Within DFT-HSE06, the (10-10) facet of BaPt2In (space group P63/mmc, no. 194) (12.0 Å film) is found to have a calculated energy band gap of 0.00 eV.
Within DFT-PBEsol, the (11-20) facet of Ti3TaAl2C2 (space group P3m1, no. 156) (4.6 Å film) is found to have a surface energy of 2.79 J m-2.
Within DFT-r2SCAN, NbTa2NiAl8 (space group Fmmm, no. 69) is found to have a crystal density of 6.551 g/cm³, an average nearest-neighbor distance of 2.696 Å, a cell length a of 7.881 Å, a cell parameter along the b axis of 7.890 Å, a cell length c of 23.78 Å and a mean interatomic distance between niobium and its 12 nearest neighbouring atoms of 2.798 Å.
A Ni_{Cu} center (site 1 of 2) in Pt3Cu4 (space group R3, no. 146) (1 in 16) was studied in r2SCAN+rVV10, where its DOS within ~0.4 eV of EF equals 0.701 states/eV per atom.
Within r2SCAN+D3(BJ), K2Rb2CdP2 (space group R3m, no. 160) (remark: doubtful: it includes the strain energy of another functional's geometry) is found to have a mixing energy relative to Rb4CdP2 and K4CdP2 in the R-3m structure of 7.267 meV per atom.
Within DFT (LDA), an isolated sheet of YHBrI (space group R3m, no. 160) (3 layers) (remark: doubtful) is found to have an IP of 6.53 eV.
Within DFT (LDA), the (101) facet of dilithium oxide (space group P42/mnm, no. 136) (10.0 Å film) is found to have an EA of 1.34 eV.
Fe25Ir2 (space group I4/mmm, no. 139) (middle pair) was studied in HISS (remark: doubtful: it includes the strain energy of another functional's geometry), where its E(pair) − E(isolated defects) equals 48.87 eV.
SrCaWO5 (space group P1, no. 1) was studied in LAK, where its CBM effective mass equals 3.40 m_0.
SrNi2F6 (space group P-31m, no. 162) was studied in DFT-HSE06, where its calculated energy band gap equals 6.33 eV.
Within rev-vdW-DF2, the (101) facet of Ti2VGe2 (space group P4/mbm, no. 127) (7.7 Å film) is found to have a DOS within ~0.2 eV of EF of 0.855 states/eV per atom.
Within PET-OMat-S (machine-learned potential), a Be_{Si} center in wurtzite-stannite Cu2HgSiS4 (1 in 4) is found to have a substitution energy of 0.23 eV.
Within DFT-r2SCAN, the (11-20) facet of Cd4SnS4Se (space group R3m, no. 160) (5.8 Å film) (remark: doubtful: the cell's symmetry or starting geometry may have kept it from a lower structure) is found to have an EA of 4.67 eV.
Lu2Sc2Cu4O4Se3S (space group I4mm) was studied in DFT-r2SCAN, where its formation energy per atom equals -2.10 eV/atom.
CaNi4AsP2 (space group P4/mmm, no. 123) was studied in DFT-HSE06, where its DOS within ~0.4 eV of EF equals 0.415 states/eV per atom.
Within HSEsol, an isolated sheet of copper(II) tetracyanidoborate (space group C2/m, no. 12) (2 layers) is found to have a largest single-site spin moment (m_max) of 0.798 μ_B.